Crystal; Functional; Remark; ETS − EIS, with the adsorbed reactant as initial state [eV]
CH3N* → CH2N* + H* on Co(0001); rev-vdW-DF2; this method missed its lab check; 0.71